Computed values

Within LAK on r2SCAN geometries, an O atom (bonded to 1 In and 2 Ga; 3.73 Å from the defect) at an O vacancy (charge +2; the missing O was bonded to 1 In and 2 Ga; nearest metals Ga at 2.1 Å, Ga at 2.3 Å, In at 3.2 Å, In at 3.4 Å and Ga at 3.5 Å) in amorphous In-Ga-Zn oxide (In:Ga:Zn = 1:2:1) (remark: such values missed their lab check; a learned potential made the glass; the structure isn't a minimum in HSE06; includes a lasting rearrangement of the glass) is found to have a quadrupole coupling C_Q of ¹⁷O of 4.42 MHz.
An O atom (bonded to 2 In and 2 Zn; 3.39 Å from the defect) at interstitial H (charge -1; as a hydroxyl; nearest metals Zn at 2.4 Å, Zn at 2.4 Å, Zn at 2.4 Å, Ga at 2.6 Å and In at 2.7 Å) in amorphous InGaZnO_x (In/Ga/Zn molar ratio 5/1/6) was studied in HSE06 on r2SCAN geometries (remark: such values missed their lab check; a learned potential made the glass; it may ionize in a larger cell; metals trap two of the electrons, and in HSE06 such forms are almost never as stable as charge +1; includes a lasting rearrangement of the glass), where its quadrupole coupling C_Q of ¹⁷O equals -2.49 MHz.
Within B3LYP-D4/C-PCM, F⁻-induced Mo–O bond scission in the MoO3 model cluster MoO2(OH)-OMoO2OH in water (6 extra explicit H2O, [etchant] = 1 M, incoming ligand coordinates to the metal first) (remark: this method missed its lab check; rough, as its top isn't a saddle; the metal has fewer neighbors than in many solids, so may react far more easily than its film; the metal may hold too few waters; ωB97M-V's barriers on metals are below measured ones; forms with a further bridge, which can be much lower, were left out) is found to have a Gibbs energy rise at 25 °C (between the two points that set ωB97M-V's barrier) of 30.6 kJ/mol.
An N atom (in C8H20N2Si; bonded to 2 C and Si) of reacted SiH2(NEt2)2 (split into C8H21N2Si (on Mo) and H (on Mo)) on bare Mo(110) (coverage 0.65 per nm²) was studied in r2SCAN+rVV10 (remark: other products may be lower), where its bond length N-C equals 1.46 Å, its bond length N-Si equals 1.72 Å and its height above the adsorbate-free surface's top heavy atom equals 3.6 Å.
Within HSE06, Pt(Al) in sapphire (aluminium oxide) (charge 0, spin 1/2, about C1 symmetry, nucleus: O with 3 Al at 1.81 to 1.96 Å and 1 Pt at 2.19 Å, 2.19 Å from the atom with the most spin) is found to have a net p spin on the atom (in its PAW sphere) of 0.129 electrons.
A Ga atom (bonded to 4 O; 3.75 Å from the defect) at interstitial H (charge -1; as a hydroxyl; nearest metals Ga at 2.5 Å, In at 2.7 Å, Ga at 2.7 Å, Ga at 2.9 Å and Ga at 2.9 Å) in a-In-Ga-O (cation ratio In:Ga = 1:5) was studied in r²SCAN (remark: not checked against measurements; a learned potential made the glass; metals trap two of the electrons, and in HSE06 such forms are almost never as stable as charge +1; without the cell's charged background, about 0.2 eV higher per unit of positive charge; with the core hole its sign may differ), where its initial-state Ga 1s binding-energy shift (relative to its element's mean in the defect-free film) equals -0.08 eV and its initial-state Ga 1s binding-energy shift (relative to the same atom without the defect) equals -0.04 eV.
Within harmonic transition-state theory on optB88-vdW//rev-vdW-DF2, the reaction AlH2(dmap)* → AlH2* + dmap* on Al/Cu-terminated θ-CuAl2(101) (dmap: 1-dimethylamino-2-propoxide) (remark: the same calculation in rev-vdW-DF2 missed its lab check on barriers; the barrier may be far too high, as the path may not begin at the reactant's lowest pose; DFT didn't follow the whole path) is found to have a log10 of the backward rate constant in s⁻¹ (300 °C, per site at unit coverages) of 7.3 and a log10 of the reaction probability per collision from the gas (300 °C) of 0.0.
The (N(As) + H(i)) complex in ZB gallium(III) arsenide (charge 0, spin 1/2, about C3v symmetry, nucleus: As with 4 Ga at 2.45 Å, 6.08 Å from the atom with the most spin, mean of 3 alike) was studied in PBEsol on HSE06 geometries (remark: the isotropic part lacks core polarization; in a test radical the isotropic part was over 25% off the all-electron value), where its isotropic ⁷⁵As hyperfine coupling a equals 62.5 MHz and its axial ⁷⁵As hyperfine coupling b (A∥ = a + 2b) equals 6.13 MHz.
Within DD-RSH-CAM, Nb(Dy) in bixbyite dysprosium(III) oxide (at the 8a Wyckoff position with 6 O nearest neighbours, average distance 2.28 Å) is found to have a zero phonon line (hole capture at charge +1) of 4.42 eV, a relaxation energy (hole capture at charge +1) of 1.18 eV, a mean phonon energy (hole capture at charge +1) of 73 meV, a lower bound on the Huang Rhys factor (hole capture at charge +1) of 16.1, a classical barrier to nonradiative capture (hole capture at charge +1) of 2.23 eV and an emission peak if radiative (hole capture at charge +1) of 3.24 eV.
Within HSE06-D3(BJ)//r2SCAN+rVV10, the etch step F2(g) → F (on a further Ge) + F (on the site's neighbour H), with the surface's Ge-H (the named bond) parted, which frees HF (the first reaction of F2 near the Ge-H end group's bond of (*Ge)2(*GeH)GeH) on H-terminated Ge(100)-(2×1) (one H per dimer atom) (in-plane cell area of 1.28 nm²) (remark: its k-points omit Γ, so the gap may be too wide) is found to have a calculated gap of the thin slab with its surface states (before the step) of 1.74 eV, a highest occupied level of the slab (before the step, relative to vacuum) of -5.11 eV, a lowest unoccupied level of the slab (before the step, relative to vacuum) of -3.36 eV and a calculated gap of the thin slab with its surface states (with the products adsorbed) of 1.06 eV.
Within r²SCAN, an O atom (bonded to 3 In and 1 Ga; 2.88 Å from the defect) at an O vacancy with one H 3.2 Å away (charge -1; as H on metal; the missing O was bonded to 3 In and 1 Ga; the metals nearest to the vacant site are Ga at 1.7 Å, In at 1.8 Å, In at 2.5 Å, Ga at 3.6 Å and Ga at 3.7 Å) in a-In-Ga-O (cation ratio In:Ga = 1:1) (remark: such values missed their lab check; a learned potential made the glass; metals trap two of the electrons, and in HSE06 such forms are almost never as stable as charge +1) is found to have a quadrupole coupling C_Q of ¹⁷O of 2.75 MHz and a field-gradient asymmetry η of 0.88.
the gas-phase dissociative ionization e⁻ + TeMe(NiPr2) → Te(NiPr2) + CH3⁺ + 2 e⁻ was studied in r2SCAN-D4//ωB97X-D3(BJ) (remark: not checked against measurements), where its thermochemical threshold energy at 0 K equals 11.93 eV.
the reaction TiCpCl3(g) → 1/4 TiC(s) + 7/2 C(s) + 3/4 TiCl4(g) + 5/4 CH4(g) was studied in rev-vdW-DF2 (remark: this method missed its lab check, putting depositions too far uphill), where its electronic reaction energy equals -1.52 eV, its reaction free energy with each gas at 1 bar (200 °C) equals -2.09 eV, its reaction free energy with each gas at 1 bar (300 °C) equals -2.19 eV and its reaction free energy with each gas at 1 bar (400 °C) equals -2.29 eV.
Within r2SCAN+rVV10, the reaction As-As + HCl → As-Cl + H-As of one molecule with one As-As bond in amorphous As2Se3 (mean over 3 typical bonds) (remark: this method missed its lab check on reaction energies; a learned potential made the glass; many such bonds gave no path; at some sites the attacked bond doesn't fully break) is found to have a reaction energy (from the free gas and the empty glass, negative if favourable) of 0.28 eV.
Co(iPr-dad)2 adsorbed on Co/Si-terminated CoSi(100) precovered with 5.1 Cl per nm² (1.56 nm² cell, iPr-dad: 1,4-diisopropyl-1,4-diazabutadiene) was studied in rev-vdW-DF2 (remark: this method missed its lab check on clean surfaces), where its adsorption energy (negative if bound) equals -1.90 eV.
Within ωB97M-V//ωB97X-D3(BJ), the gas-phase dissociation Hf(NMe2)3(SMe)⁻ → Hf(NMe2)3 + SMe⁻ (remark: not checked against measurements; the ion is at best metastable) is found to have a dissociation energy at 0 K of 1.96 eV.